Simulation summary

Q: What does r²SCAN give for the (30-31) surface of CaCdPb (P-62m)?
A: The surface energy is 0.72 J/m².

Task: estimate the r²SCAN+rVV10 result for the (201) surface of Y2Ge (Pnma).
Answer: surface energy 1.22 J/m²

Task: estimate the r²SCAN result for a PtFe5(130) slab (Cmmm).
Answer: surface energy 2.47 J/m²

Task: estimate the r²SCAN+rVV10 result for an Ag2SbSe3(111) slab (C2/m).
Answer: surface energy 0.23 J/m²

Task: estimate the GGA-PBEsol result for a molybdenum sesquisulfide(10-1) slab (P21/m).
Answer: surface energy 0.33 J/m²

Q: What does r²SCAN+rVV10 give for an InCdAsS(01-15) slab (R3m) (remark: may be polar)?
A: The surface energy is 0.84 J/m².

Task: estimate the r²SCAN result for an AlB(0001) slab (R3m).
Answer: surface energy 0.77 J/m²

Task: estimate the r²SCAN result for a CuNi2Zr2(001) slab (Immm) (no spin).
Answer: surface energy 2.08 J/m²

Q: What does r²SCAN give for the (10-10) surface of CoGa2Al6 (P-62m) (no spin)?
A: The surface energy is 0.93 J/m².

Task: estimate the r²SCAN+rVV10 result for a Bi2SnSr2(011) slab (Immm).
Answer: surface energy 0.57 J/m²

Q: What does r²SCAN give for a NiAs-type IrSb(21-30) slab?
A: The surface energy is 1.10 J/m².

Q: What does r²SCAN give for an Al4ZnNi2Hf(116) slab (I4/mmm) (no spin)?
A: The surface energy is 1.86 J/m².

Q: What does r²SCAN give for an Ag2BaGeTe4(010) slab (I222)?
A: The surface energy is 0.21 J/m².

Q: What does r²SCAN give for a thulium vanadate(213) slab (I41/a)?
A: The surface energy is 1.12 J/m².

Task: estimate the r²SCAN result for a GaPt2Mg2(111) slab (C2/c).
Answer: surface energy 1.17 J/m²

Q: What does r²SCAN give for a spinel mercury indium sulfide(311) slab?
A: The surface energy is 0.48 J/m².

Q: What does r²SCAN give for a NiHf6Sb2(11-20) slab (P-62m) (no spin)?
A: The surface energy is 1.77 J/m².

Task: estimate the r²SCAN+U result for a V4YGd3O16(021) slab (C222).
Answer: surface energy 0.78 J/m²

Q: What does r²SCAN give for a BaBS3(010) slab (P21/c)?
A: The surface energy is 0.19 J/m².

Task: estimate the r²SCAN result for an Al2Ca3Ge3O12 garnet(100) slab (remark: may be polar).
Answer: surface energy 1.61 J/m²

Task: estimate the r²SCAN+rVV10 result for a CdHgTeSe(10-14) slab (R3m).
Answer: surface energy 0.35 J/m²

Q: What does r²SCAN+rVV10 give for an AsSe2(010) slab (P21)?
A: The surface energy is 0.22 J/m².

Task: estimate the r²SCAN result for the (111) surface of Pd5TlP (P4/mmm).
Answer: surface energy 1.33 J/m²

Q: What does r²SCAN give for a HgAg2GeS4(100) slab (Pc)?
A: The surface energy is 0.33 J/m².

Task: estimate the r²SCAN result for a Zn5MnZr6(100) slab (Immm) (no spin).
Answer: surface energy 1.81 J/m²

Task: estimate the r²SCAN result for a ZrHo2CaN4(100) slab (I-4m2).
Answer: surface energy 1.01 J/m²

Q: What does r²SCAN+rVV10 give for a Sn2HgAs2(0001) slab (R-3m)?
A: The surface energy is 0.33 J/m².

Q: What does r²SCAN+rVV10 give for a Bi5Sn2Ba4(100) slab (P2/m)?
A: The surface energy is 0.52 J/m².

Task: estimate the r²SCAN result for a potassium trisulfide(221) slab (Cmc21).
Answer: surface energy 0.23 J/m²

Task: estimate the r²SCAN result for an Au2Y5Si2(100) slab (Cmce).
Answer: surface energy 1.15 J/m²

Task: estimate the r²SCAN result for a BeHo6S5(010) slab (C2/m).
Answer: surface energy 1.10 J/m²

Q: What does r²SCAN give for the (10-12) surface of Ti3PtC2 (P63/mmc)?
A: The surface energy is 2.18 J/m².